Crystal & System & Theory & Remark & Result \\
\hline
reaction Mo(N(CH3)2)4(NH2)* + H* → Mo(N(CH3)2)3(NH2)* + HN(CH3)2* on Mo/N-terminated β-Mo2N(001) & - & harmonic transition-state theory on r²SCAN+rVV10//rev-vdW-DF2 & the same calculation in rev-vdW-DF2 missed its lab check on barriers; may include the slab's own magnetism & log10 of the forward reaction rate per site in s⁻¹ at unit coverages and 200 °C 0.0; log10 of the forward reaction rate per site in s⁻¹ at unit coverages and 300 °C 2.3; log10 of the forward reaction rate per site in s⁻¹ at unit coverages and 400 °C 3.9; common logarithm of the rate constant of the back reaction in s⁻¹ per site, at 300 °C and unit coverages -1.7 \\
CF2 adsorbed on bare α-Al2O3(1-102) & coverage 0.82 per nm², intact & rev-vdW-DF2//r²SCAN+rVV10 & not checked against measurements; at best metastable, as a reacted form is lower in r2SCAN+rVV10; a bond of the surface opens & ΔE_ads (negative means binding) -1.29 eV \\
diffusive transport of nitrogen along the Σ3[11̄0](111) symmetric tilt GB in tantalum (bcc) & - & PBEsol & the same calculation in r2SCAN missed its lab check & Q along [11̄0] (formation + migration) 2.46 eV; Q along [112̄] (formation + migration) 2.46 eV; activation energy in the easiest direction minus the bulk value 0.91 eV; ΔQ + E_seg for the direction of lowest activation energy, with ΔQ = Qgb − Q_bulk 0.22 eV \\
SiO₂(101) (α-cristobalite, 4.9 single silanols/nm²) & reaction O-GaMe2* + OH → O-GaMe(CH2)* + H2O (hydrogen abstraction by a radical; following O-H* + GaMe3 → O-GaMe2* + CH4; the grafted Ga is bonded to one O and one OH of the surface), cell area 1.63 nm² & rev-vdW-DF2//r²SCAN+rVV10 & not checked against measurements & E_rxn (non-interacting reactants to non-interacting products) -0.82 eV; pre-desorption reaction energy E_rxn (vs. separated reactants) -1.03 eV; desorption energy of the gaseous byproduct 0.21 eV \\